DFT results

orthorhombic MoNiPd [Imm2, no. 44]; r2SCAN; volume-specific absorption cross-section σ_abs/V of a small sphere in H₂O (400–700 nm) 7.5 μm²/μm³; volume-specific absorption cross-section σ_abs/V of a small sphere in H₂O (700–1350 nm) 3.3 μm²/μm³
La3Rh4Si4 [Immm]; r2SCAN; volume-specific absorption cross-section σ_abs/V of a small sphere in H₂O (400–700 nm) 17 μm²/μm³; volume-specific absorption cross-section σ_abs/V of a small sphere in H₂O (700–1350 nm) 5.6 μm²/μm³
trigonal Ba3Sn8Bi [P3m1, no. 156]; r2SCAN; volume-specific absorption cross-section σ_abs/V of a small sphere in H₂O (400–700 nm) 14 μm²/μm³; volume-specific absorption cross-section σ_abs/V of a small sphere in H₂O (700–1350 nm) 3.5 μm²/μm³
tetragonal Sr4PdPt [P4/mmm, no. 123]; r2SCAN; volume-specific absorption cross-section σ_abs/V of a small sphere in H₂O (400–700 nm) 45 μm²/μm³; volume-specific absorption cross-section σ_abs/V of a small sphere in H₂O (700–1350 nm) 5.3 μm²/μm³
tetragonal Hf4AuIn [P4/mmm, no. 123]; r2SCAN; volume-specific absorption cross-section σ_abs/V of a small sphere in H₂O (400–700 nm) 12 μm²/μm³; volume-specific absorption cross-section σ_abs/V of a small sphere in H₂O (700–1350 nm) 4.6 μm²/μm³
orthorhombic Sc3RuGaAl2Ge2 [Amm2, no. 38]; r2SCAN; volume-specific absorption cross-section σ_abs/V of a small sphere in H₂O (400–700 nm) 9.1 μm²/μm³; volume-specific absorption cross-section σ_abs/V of a small sphere in H₂O (700–1350 nm) 3.8 μm²/μm³
ZnGa3As4 [I-42m]; r2SCAN; volume-specific absorption cross-section σ_abs/V of a small sphere in H₂O (400–700 nm) 5.2 μm²/μm³; volume-specific absorption cross-section σ_abs/V of a small sphere in H₂O (700–1350 nm) 16 μm²/μm³
orthorhombic NiZn5 [Amm2, no. 38]; r2SCAN; volume-specific absorption cross-section σ_abs/V of a small sphere in H₂O (400–700 nm) 11 μm²/μm³; volume-specific absorption cross-section σ_abs/V of a small sphere in H₂O (700–1350 nm) 5.1 μm²/μm³
monoclinic Sr2AgGa [P21/m, no. 11]; r2SCAN; volume-specific absorption cross-section σ_abs/V of a small sphere in H₂O (400–700 nm) 35 μm²/μm³; volume-specific absorption cross-section σ_abs/V of a small sphere in H₂O (700–1350 nm) 6.8 μm²/μm³
monoclinic BaPd3P2 [C2/m, no. 12]; r2SCAN; volume-specific absorption cross-section σ_abs/V of a small sphere in H₂O (400–700 nm) 24 μm²/μm³; volume-specific absorption cross-section σ_abs/V of a small sphere in H₂O (700–1350 nm) 6.9 μm²/μm³
orthorhombic Mg4PdGa2 [Cmmm, no. 65]; r2SCAN; volume-specific absorption cross-section σ_abs/V of a small sphere in H₂O (400–700 nm) 15 μm²/μm³; volume-specific absorption cross-section σ_abs/V of a small sphere in H₂O (700–1350 nm) 3.6 μm²/μm³
LaPdP [I41md]; r2SCAN; volume-specific absorption cross-section σ_abs/V of a small sphere in H₂O (400–700 nm) 13 μm²/μm³; volume-specific absorption cross-section σ_abs/V of a small sphere in H₂O (700–1350 nm) 4.0 μm²/μm³
hexagonal LaYPd4Ge2 [P-6m2, no. 187]; r2SCAN; volume-specific absorption cross-section σ_abs/V of a small sphere in H₂O (400–700 nm) 21 μm²/μm³; volume-specific absorption cross-section σ_abs/V of a small sphere in H₂O (700–1350 nm) 9.4 μm²/μm³
tetragonal Zr5Co2Ir [I4/mcm, no. 140]; r2SCAN; volume-specific absorption cross-section σ_abs/V of a small sphere in H₂O (400–700 nm) 13 μm²/μm³; volume-specific absorption cross-section σ_abs/V of a small sphere in H₂O (700–1350 nm) 4.1 μm²/μm³
tetragonal ScHfNb [P4/nmm, no. 129]; r2SCAN; volume-specific absorption cross-section σ_abs/V of a small sphere in H₂O (400–700 nm) 18 μm²/μm³; volume-specific absorption cross-section σ_abs/V of a small sphere in H₂O (700–1350 nm) 4.9 μm²/μm³
Hf3Pd12Bi [P4/mmm]; r2SCAN; volume-specific absorption cross-section σ_abs/V of a small sphere in H₂O (400–700 nm) 8.2 μm²/μm³; volume-specific absorption cross-section σ_abs/V of a small sphere in H₂O (700–1350 nm) 3.1 μm²/μm³